DFT results

Calculations on Al6As7Ga (I-4m2) with DFT (r2SCAN) yield a wavenumber of the lowest-lying optical phonon at the Brillouin zone centre (negative if imaginary) of 56.20 cm^-1, a mean phonon thermal conductivity κph at a temperature of 300 K of 50.48 W m-1 K-1, a lattice contribution to the thermal conductivity normal to the c axis at 300 K of 59.30 W m-1 K-1 and a κl,avg (300 K, no isotope scattering) of 50.85 W m-1 K-1.

Calculations on AgCu2SbTe4 (I-42m) (P = 2 GPa) with DFT (r2SCAN) yield a wavenumber of the lowest-lying optical phonon at the Brillouin zone centre (negative if imaginary) of 33.78 cm^-1.

Calculations on InS3Sb (C2/m) ((100) biaxial strain, ε = +1%) with HSE06+D3(BJ) yield a wavenumber of the lowest-lying optical phonon at the Brillouin zone centre (negative if imaginary) of -36.91 cm^-1.

Calculations on AlGa2N5Sc2 (R3m) (P = 6 GPa) with DFT-PBEsol yield a wavenumber of the lowest-lying optical phonon at the Brillouin zone centre (negative if imaginary) of 108.3 cm^-1, an ε∞ (isotropic average) of 8.993 and a zero-frequency electronic refractive index (directional average) of 2.999.